First-principles data

Within RPBE//r2SCAN+rVV10, the reaction Mg-O-H* + SiCl4 → Mg-O-SiCl3* + HCl (next cycle's ligand exchange; following O-H* + MgCp2 → O-Mg(C5H5)* + CpH and then O-Mg(C5H5)* + H2O → O-Mg(OH)* + CpH; the grafted Mg is bonded to two O and one OH of the surface) on OH-terminated α-cristobalite SiO2(101) with 4.9 OH nm⁻² as single silanols (1.63 nm² surface cell) (remark: not checked against measurements; the starting surface has a lower form) is found to have an adsorption energy before reaction (negative if bound) of -0.39 eV, a reaction energy (from the separated reactants to the separated products) of -0.48 eV, a reaction energy (from the separated reactants to the separated products, at the best site found) of -0.57 eV, a reaction energy (from the separated reactants to the adsorbed products, before desorption) of -0.54 eV and a desorption energy of the gaseous product of 0.06 eV.

The reaction Ge-H* + SiH(NMe2)3 → Ge-NMe2* + SiH2(NMe2)2 (ligand's swap with surface hydrogen) on Ge(100)-(2×1):H, one H per surface dimer atom (surface cell area 1.28 nm²) was studied in ωB97M-V//r2SCAN+rVV10 (remark: not checked against measurements), where its adsorption energy before reaction (negative if bound) equals -0.68 eV, its reaction energy (from the separated reactants to the separated products) equals 0.65 eV, its reaction energy (from the separated reactants to the separated products, at the best site found) equals 0.55 eV, its reaction energy (from the separated reactants to the adsorbed products, before desorption) equals 0.05 eV and its desorption energy of the gaseous product equals 0.60 eV.

Within rev-vdW-DF2//r2SCAN+rVV10, the etch step (*Si)2(*SiH)Si• + IF5(g) → (*Si)2(*SiH)SiF + IF4(g) (the dangling bond taking F from IF5) on Si(100)-(2×1):H with one H per dimer atom (1.18 nm² supercell) (remark: not checked against measurements) is found to have an adsorption energy before reaction (negative if bound) of -0.33 eV.